First-principles data

Formula  System  Functional  Remark  Result
reaction Rh(cyclo[CH2CH2CHCHCH2CHCHCH])(EtCp)* → Rh(EtCp)* + cyclo[CH2CH2CHCHCH2CHCHCH]* on Rh(211)  -  RPBE//rev-vdW-DF2  this method puts whole depositions too far uphill  reaction energy with each species adsorbed separately -1.53 eV
amorphous SiOCN with 11% H (modelled as Si40O40N18C10H14)  one He atom, at one cell's lowest site, centred 2.88 Å from the nearest atom of the undisturbed glass, closest contact He to H 2.87 Å, at rest  r2SCAN+rVV10  the glass is a bond-switching model  net Bader charge of the helium atom -0.01 e; displacement of the most displaced atom of the amorphous host 0.04 Å; ΔE_strain of the amorphous host 0.00 eV
Zr adsorbed on free-standing single-layer 2H-WS₂  -  r2SCAN+rVV10 with spin–orbit coupling  the same atoms are lower as another defect; such values missed their lab check  (+1/0) level relative to the valence band maximum 1.00 eV; (+1/0) level's depth below the conduction band minimum 0.71 eV; charge-state transition energy E(+1/0) on the absolute vacuum scale -4.72 eV; (0/-1) level relative to the valence band maximum 2.05 eV; (0/-1) level's depth below the conduction band minimum -0.33 eV; charge-state transition energy E(0/-1) on the absolute vacuum scale -3.68 eV
cubic aluminum monophosphide  interstitial F atom (Fᵢ)  r2SCAN  -  Bader charge on F for defect charge state q = +1 -0.87 e; Bader charge on F for defect charge state q = -1 -0.98 e
gas-phase ligand-exchange reaction SiCl₄ + SiH₃N(CH₃)₂ → SiCl₃N(CH₃)₂ + SiH₃Cl  -  CCSD(T)//ωB97X-D3(BJ)  not checked against measurements; part of the path wasn't followed, so the barrier may be higher  singlet TS enthalpy relative to isolated reactants (T = 298 K) 71.6 kJ mol⁻¹
gas-phase reaction MoO2HI → MoO2 + HI  -  transition-state theory on ωB97M-V//PBE0-D3(BJ)  not checked against measurements; the saddle lies below the separated products; spin-contaminated; the products need a change of spin  log10[k∞(200 °C)/s⁻¹] -15.2; log10[k∞(300 °C)/s⁻¹] -9.6; log10[k∞(400 °C)/s⁻¹] -5.6
SiH₄ on Ni/Si-terminated NiSi(111) with preadsorbed Cp (1.9 nm⁻²)  1.54 nm² cell  RPBE//rev-vdW-DF2  the same calculation in rev-vdW-DF2 missed its lab check on clean surfaces  chemisorption or physisorption energy (negative if bound) 0.05 eV
CH₃N(CH)CH₃ on the Al/Co-terminated (110) surface of CoAl  -  rev-vdW-DF2  some starts fell apart, so it may be short-lived  shortest adsorbate-to-substrate C–Co bond distance 1.97 Å; shortest adsorbate-to-substrate C–Al bond distance 2.31 Å; shortest adsorbate-to-substrate N–Al bond distance 2.04 Å; maximum C-N bond length within the adsorbate 1.51 Å